Simulation summary

Compound  System  Method  Remark  Ga 2p3/2 core ionization energy (relative to the vacuum level of the surface with no adsorbate, calibrated using one experimental peak) [eV]
a-InGaZnO4 functionalized with OH at 6.9 groups/nm²  surface Ga atom (bonded to 4 O, and to C of the adsorbate; 0.9 Å below the adsorbate-free surface's top heavy atom) beside intact adsorbed InCp, areal coverage of 0.86 per square nanometer  PBEsol ΔSCF on r2SCAN+rVV10 geometries  its lab check passed, but had no case like this; one small patch, and a learned potential made the glass; the surface is metastable, as it has a lower form; partly dissociated, with a bond stretched by over 18%; its calibration, in a metal, may not carry over  1121.61